DFT results

Crystal	Method	Remark	Result
lanthanum gallate/calcium titanate interface grown on SrTiO3(001)	a dielectric-dependent hybrid + SOC	this method failed a lab check: barrier for electrons	barrier height for electrons going from the first layer to the second layer -1.753 eV
Si/Ge0.90625Sn0.09375 on Si0.5Ge0.5(001)	HSE06 + SOC	-	barrier height for electrons going from the first layer to the second layer 0.590 eV; barrier height for holes going from the first layer to the second layer -0.997 eV; calculated band gap of the first layer 0.793 eV; calculated band gap of the second layer 0.385 eV
Hg0.1875Cd0.8125S/Cd0.4375Mg0.5625S on Hg0.1875Cd0.8125S(001)	HSE06 + SOC	-	barrier height for electrons going from the first layer to the second layer 0.945 eV; barrier height for holes going from the first layer to the second layer 0.470 eV; calculated band gap of the first layer 1.737 eV; calculated band gap of the second layer 3.151 eV
Ga0.9375In0.0625P/Al0.125In0.875P interface grown on GaAs(110)	HSE06 + SOC	-	barrier height for electrons going from the first layer to the second layer -0.082 eV; barrier height for holes going from the first layer to the second layer -0.025 eV; calculated band gap of the first layer 1.797 eV; calculated band gap of the second layer 1.690 eV
YLu0.5Sc0.5O3/lanthanum scandate interface grown on KNbO3(001)	a dielectric-dependent hybrid + SOC	this method failed a lab check: barrier for electrons	barrier height for electrons going from the first layer to the second layer -0.717 eV
GaP0.375As0.625/Ga0.75Al0.25P interface grown on GaP0.375As0.625(110)	HSE06 + SOC	-	barrier height for electrons going from the first layer to the second layer -0.138 eV; barrier height for holes going from the first layer to the second layer 0.402 eV; calculated band gap of the first layer 1.818 eV; calculated band gap of the second layer 2.082 eV
InP/In0.8125Al0.1875As0.5P0.5 on InP(001)	HSE06 + SOC	-	barrier height for electrons going from the first layer to the second layer 0.024 eV; barrier height for holes going from the first layer to the second layer -0.163 eV; calculated band gap of the first layer 1.384 eV; calculated band gap of the second layer 1.245 eV
Ba0.5Sr0.5Zr0.75Ti0.25O3/KSb0.25Nb0.75O3 interface grown on KTaO3(001)	a dielectric-dependent hybrid + SOC	this method failed a lab check: barrier for electrons	barrier height for electrons going from the first layer to the second layer -1.143 eV